DFT results

1. hexagonal Zr2V3Ni [No. 194]: r²SCAN rigidity modulus 54 GPa, Young's modulus E 142 GPa
2. orthorhombic PrSmS3 [No. 62]: the Bethe-Salpeter equation for an X-ray absorption spectrum (on r²SCAN's bands) (remark: at one of S's 3 sites) BSE absorption cross-section at the first S K-edge peak 0.20 Mb
3. LiNbO3-type ZnTiO3 [R3c]: r²SCAN's bands fitted to HSE06's (with spin-orbit coupling) input bandgap (HSE06+SOC) 4.48 eV
4. tetragonal La4GeP2 [No. 122]: r²SCAN ratio of the second-largest to the largest principal plasma energy 0.77, solar absorption efficiency of a flat surface 56 %, visible light transmittance of a film 10 nm thick 46 %, Q_LSP (−ε′/ε″) at 633 nm 0.00, optical reflectivity at a wavelength of 633 nm 36 %, polarised reflectance contrast ΔR at 633 nm 5 points